Simulation summary

* MgB2H8, freestanding sheet: PET-OMat-S (machine-learned potential) lowest ω_opt(Γ) (< 0 if imaginary) -410.2 cm-1
* Zn4SnO5 (R3m): MACE-MPA-0 (machine-learned potential) lowest ω_opt(Γ) (< 0 if imaginary) 25.07 cm-1